CH2C(O)CHC(O)O* → CHC(O)CHC(O)O* + H* on Rh(100) / rev-vdW-DF2 / length of the breaking C-H bond in the transition state 1.61 Å / transition-state imaginary-mode wavenumber with immobile slab atoms, sign dropped 804 cm⁻¹ / net QTAIM charge on the adsorbate in the transition state -1.17 e / change in forward activation energy on including zero-point energy -0.16 eV
CoSi2 (Fm-3m), H trapped at a vacancy of Co, H next to 2 Si / r2SCAN meta-GGA (remark: rough, from a coarse k-mesh) / relaxation volume ΔV_rel -1.3 Å³